DFT results

Q: What does PW91+SOC give for the (0001) surface of rhombohedral Sb in R-3m (7.4 Å film) (remark: doubtful)?
A: The WF is 4.36 eV.
When Sb (R-3m) is measured, the work function is 4.7 eV.

Q: What does PBE give for a LaNiBN(100) slab in P4/nmm, no. 129 (thickness t = 3.8 Å)?
A: The WF is 2.75 eV.

Task: estimate the LDA result for a RuIr5(010) slab in C2/m, no. 12 (thickness t = 8.1 Å).
Answer: WF 5.31 eV

Q: What does PBEsol give for a two-dimensional crystal of Nb3SnSe5S3?
A: The WF is 5.19 eV.

Task: estimate the r2SCAN result for a Nb2Cr2CN(110) slab in P4mm, no. 99 (thickness t = 4.3 Å) (remark: doubtful).
Answer: WF 3.95 eV

Task: estimate the PBE result for the (001) surface of MnTe2 in Pa-3 (12.8 Å film).
Answer: WF 4.66 eV

Task: estimate the PBEsol result for the (001) surface of HfWO4 in P21 (10.3 Å film).
Answer: WF 2.71 eV

Task: estimate the PBEsol result for a FeB-type hafnium monosilicide(010) slab in Pnma, no. 62 (thickness t = 7.5 Å).
Answer: WF 3.67 eV